Calculated properties

Crystal, Symmetry, Functional, Predicted Stokes shift ΔS of the Ce³⁺ activator [eV], Estimated PL linewidth of each Ce(III) doublet component at T = 300 K [meV]
cubic Sr6ZrO8, Fm-3m, an estimate of Ce³⁺'s light (r2SCAN+U ΔSCF and a learned potential's force constants), 0.28, 216
tetragonal Sr5B4TeO14, P4/mnc, an estimate of Ce³⁺'s light (r2SCAN+U ΔSCF and a learned potential's force constants), 0.62, 347
cubic Ca6SnO8, Fm-3m, an estimate of Ce³⁺'s light (r2SCAN+U ΔSCF and a learned potential's force constants), 0.24, 206
Ca3MgTe4, Cmmm, an estimate of Ce³⁺'s light (r2SCAN+U ΔSCF and a learned potential's force constants), 0.14, 142